Task: estimate the r2SCAN meta-GGA result for CsPdPtSe₃ (#12).
Answer: electronic dielectric constant 8.66

Task: estimate the HSE06 hybrid DFT result for CaO₂ (#139).
Answer: electronic dielectric constant 2.96, lowest Γ-point optical vibrational wavenumber -44 cm⁻¹ and max. Gamma-point phonon frequency (incl. LO/TO splitting) 965 cm⁻¹

Q: What does r2SCAN meta-GGA give for LaCuOTe (#129)?
A: The electronic dielectric constant is 8.01, the lowest Γ-point optical vibrational wavenumber is 18 cm⁻¹, the max. Gamma-point phonon frequency (incl. LO/TO splitting) is 511 cm⁻¹ and the mean polar phonon frequency is 114 cm⁻¹.

Task: estimate the r2SCAN meta-GGA result for LiAs (#19).
Answer: electronic dielectric constant 10.78, lowest Γ-point optical vibrational wavenumber 46 cm⁻¹ and max. Gamma-point phonon frequency (incl. LO/TO splitting) 365 cm⁻¹

Task: estimate the r2SCAN meta-GGA result for SrPbI₄ (#26).
Answer: electronic dielectric constant 4.86

Q: What does r2SCAN meta-GGA give for NaZnP (P63/mmc)?
A: The electronic dielectric constant is 7.94.

Q: What does r2SCAN meta-GGA give for Cs₂Te₃ (#36)?
A: The electronic dielectric constant is 7.48.

Q: What does r2SCAN meta-GGA give for K2BeSe2 (Ibam)?
A: The electronic dielectric constant is 3.80.

Q: What does HSE06 hybrid DFT give for Lu₂TeO₆ (#136)?
A: The electronic dielectric constant is 3.59, the lowest Γ-point optical vibrational wavenumber is 67 cm⁻¹ and the max. Gamma-point phonon frequency (incl. LO/TO splitting) is 781 cm⁻¹.

Task: estimate the r2SCAN meta-GGA result for LiBeP (#129).
Answer: electronic dielectric constant 7.49, lowest Γ-point optical vibrational wavenumber 206 cm⁻¹, max. Gamma-point phonon frequency (incl. LO/TO splitting) 638 cm⁻¹ and 1/ε_∞ − 1/ε_0 0.0648

Task: estimate the r2SCAN meta-GGA result for SrIBr (#62).
Answer: electronic dielectric constant 3.92

Task: estimate the r2SCAN meta-GGA result for KBeAs (#12).
Answer: electronic dielectric constant 5.37, lowest Γ-point optical vibrational wavenumber 59 cm⁻¹ and max. Gamma-point phonon frequency (incl. LO/TO splitting) 649 cm⁻¹